Calculated properties

monoclinic Cr1 Nb1 S2 Se2 (space group P2/m) was studied in vdW-DF2, where its net spin moment equals 0.43 μB per atom.
Within PET-MAD-S 1.6 (machine-learned potential), orthorhombic O4 S1 Ti1 (space group Cmmm) is found to have a shear modulus (VRH average) of 82.53 GPa, a Young's modulus (Voigt–Reuss–Hill average) of 213.5 GPa, a Poisson's ratio νH in the Hill approximation of 0.293, an aggregate compressional wave velocity VP of 8.426 km s⁻¹, a speed of sound (shear waves, polycrystal) of 4.556 km s⁻¹ and a Debye temperature from elastic constants of 702.2 K.